Computed values

| Compound | Symmetry | System | Theory | Remark | Result |
|---|---|---|---|---|---|
| Li2Nb2Se3S | P3m1 | -1.5% uniaxial strain along [11-20] | HSE06 | without LO-TO splitting | maximum zone-center phonon frequency (no LO-TO splitting) 427 cm^-1 |
| H2InCl5 | P1 | - | PET-OMAD-S+D3(BJ) (machine-learned potential) | - | formation energy -0.84 eV/atom |
| LiCa4Ga3N6 | Im-3m | - | HSE06 | - | computed band gap Eg 1.58 eV |
| InSBr | C2/m | - | BEEF-vdW | - | mean atomic volume 32.2 Å³ per atom |
| BaCaAuAs (barium calcium gold arsenide) | F-43m | lattice parameters set to BaCaAuSb values | PBEsol0 | - | computed band gap Eg 1.36 eV |
| intermetallic Ru2RhAl3 | Cmmm | lattice parameters set to Ru2NiAl3 values | PBEsol | - | computed band gap Eg 0.00 eV |
| MoRh2Al | P4/mmm | - | PBEsol | - | C13 188.0 GPa; C33 363.2 GPa; C44 174.1 GPa; Poisson's ratio (Voigt–Reuss–Hill average) 0.262; polycrystalline longitudinal sound velocity 6.670 km s⁻¹; aggregate shear-wave velocity VS 3.788 km s⁻¹ |
| NbTiMo2 | F-43m | on the lattice of NbWMo2 | LDA | - | near-Fermi-level density of states (DOS, window half-width ≈ 0.2 eV) 1.021 states/eV per atom; average band velocity magnitude at EF 5.446 10⁵ m/s |